Computed values

LiNO3 (R-3c, #167), ε_[1-100] = +0.5%, uniaxial by DFT (PBEsol) -> calculated minimum direct band gap 3.387 eV
Pb3Nb2O8 (R-3m) by MS2 -> calculated minimum direct band gap 3.247 eV
Mg2Cd3Hg3Se2Te6 (P1) by hybrid DFT (HSE06) -> calculated minimum direct band gap 0.956 eV
Mg4S2SeTe (P-4m2) by DFT-LDA -> calculated minimum direct band gap 1.705 eV
C5H4I2OS2 (C2/c, #15) by DD-r2SCANH+SOC -> calculated minimum direct band gap 3.679 eV
MgMn2O8 (P-3m1, #164) by HSE06+D3(BJ) -> calculated minimum direct band gap 2.883 eV
Ti2FeRuCo2Al2 (P-4m2) by DFT (r2SCAN) -> calculated minimum direct band gap 0.194 eV
C6H14F2N2O10Sn2 (P-1, #2) by hybrid DFT (HSE06) -> calculated minimum direct band gap 4.049 eV
BeHg4Se5 (I-4, #82) by hybrid DFT (HSE06) -> calculated minimum direct band gap 0.595 eV
C5H11NO5 (Cc, #9), external pressure of 6 GPa by optB88-vdW -> calculated minimum direct band gap 4.837 eV
ZnS (P3m1, #156), external pressure of 4 GPa by optB88-vdW -> calculated minimum direct band gap 2.178 eV [experimental value: ZnS (sphalerite, F-43m) at ambient pressure: band gap 3.6 eV (at Γ)]
HfSn3S6Se2 (C2) by hybrid DFT (HSE06) -> calculated minimum direct band gap 1.026 eV